Within DFT (PBE), calcium replacing lanthanum (Ca_La) (next to 8 La, 2 Pb and 2 Sn) in La6 Pb1 Sn1 (P4/mmm) (dopant: Ca, 16.7%) is found to have a unit-cell parameter a of 5.067 angstrom, a unit cell dimension c of 10.18 angstrom, a mean distance between the dopant and its 12 nearest neighbours of 3.586 angstrom and a per-atom volume change ΔV/V_0 of -0.009 %.
ordered HgSe0.5Te0.5 (P3m1) was studied in DFT (PBEsol), where its unit-cell parameter a equals 4.476 angstrom and its unit cell dimension c equals 7.338 angstrom.